- Mg2Hf2CuAgZn2 (P-4m2): PET-OMat-S (machine-learned potential) energy of mixing from MgHfCuZn and MgHfAgZn in the F-43m structure 0.999 meV/atom